Crystal, Symmetry, System, Functional, Result
monoclinic La6Bi3PTe2, C2/m, using the La6Bi3PSe2 cell parameters, HSE, density of states within about 0.4 eV of the Fermi level 0.286 states/eV per atom
PdPtB, Pmn21, -, TM, density of states within about 0.4 eV of the Fermi level 0.269 states/eV per atom
tetragonal CrAu2, I4/mmm, "uniaxial strain ∥ [001]: +2.4%, transverse dimensions constant", GGA-PBEsol, "density of states within about 0.4 eV of the Fermi level 0.680 states/eV per atom; largest spin moment on one atom 3.387 μB; orbital moment of the most magnetic element -0.043 μB; energy relative to the unstrained cell 6.170 meV/atom; uniaxial stress, positive in tension 5.274 GPa"
orthorhombic Cr2Pd3Pt3, Fmmm, ferromagnetic (001) planes stacked antiferromagnetically, r²SCAN, density of states within about 0.4 eV of the Fermi level 1.176 states/eV per atom; largest spin moment on one atom 3.311 μB